DFT results

Within rVV10, C3H3FN2O3 [P21/m] is found to have a theoretical energy gap of 3.2 eV.